Simulation summary

Formula  Case  Method  Remark  Magnetic moment per dopant [μB]  Magnetic moment on Br [μB]  Magnetic moment on Br's neighbors [μB]
Br-substituted 2H-WSe₂ (P63/mmc, 6.25% of the Se sublattice, 2.0×10²¹ dopants/cm³)  bulk layered structure, periodically repeated neutral impurities, r2SCAN+rVV10 lattice of the pure host, spin-orbit coupling not included  LAK on r2SCAN+rVV10 geometries  not checked against measurements  0.87  0.03  0.91